DFT results

Task: estimate the r2SCAN shifted to the HSE06 gap result for monoclinic Ge1 Mg1 N2 (space group No. 8).
Answer: E_onset (direct absorption, α = 1/μm) 3.40 eV, calculated onset–gap separation (E_onset − E_gap) 0.64 eV, E_onset (direct absorption, α = 10/μm) 4.42 eV, direct absorption coefficient at 589 nm 0.00 per μm and ideal solar conversion efficiency of a 0.5 micron thick PV cell without phonon-assisted absorption 3.7 %

Task: estimate the r2SCAN+rVV10 shifted to the HSE06 gap result for orthorhombic Br1 Ga1 S1 (space group No. 31).
Answer: E_onset (direct absorption, α = 1/μm) 3.50 eV, calculated onset–gap separation (E_onset − E_gap) 0.19 eV, E_onset (direct absorption, α = 10/μm) 4.43 eV, direct absorption coefficient at 589 nm 0.00 per μm and ideal solar conversion efficiency of a 0.5 micron thick PV cell without phonon-assisted absorption 1.2 %

Q: What does r2SCAN+rVV10 shifted to the HSE06 gap give for B17H17S2 (space group P-1)?
A: The E_onset (direct absorption, α = 1/μm) is 3.98 eV, the calculated onset–gap separation (E_onset − E_gap) is 0.08 eV, the E_onset (direct absorption, α = 10/μm) is 4.06 eV, the direct absorption coefficient at 589 nm is 0.00 per μm and the ideal solar conversion efficiency of a 0.5 micron thick PV cell without phonon-assisted absorption is 0.0 %.

Task: estimate the r2SCAN shifted to the HSE06 gap result for hexagonal O9 Sc2 Se3 (space group No. 176).
Answer: E_onset (direct absorption, α = 1/μm) 6.03 eV, calculated onset–gap separation (E_onset − E_gap) 0.32 eV, E_onset (direct absorption, α = 10/μm) 6.32 eV, direct absorption coefficient at 589 nm 0.00 per μm and ideal solar conversion efficiency of a 0.5 micron thick PV cell without phonon-assisted absorption 0.0 %